Simulation summary

V-doped 2H-MoSe2 (P63/mmc, 12.5% of Mo sites substituted, 2.0×10²¹ cm⁻³), non-SOC calculation, bulk layered phase, ordered array of charge-neutral dopants, undoped lattice constants from r2SCAN+rVV10 by LAK on r2SCAN+rVV10 geometries (remark: not checked against measurements) → mean energy of the minority-spin V d level in the conduction band (above the valence band edge) 1.88 eV, bottom of the minority-spin V d level in the conduction band (above the valence band edge) 1.27 eV, top of the minority-spin V d level in the conduction band (above the valence band edge) 2.36 eV, filling of the minority-spin V d level in the conduction band 0.0 %, share on V of the minority-spin V d level in the conduction band 36 %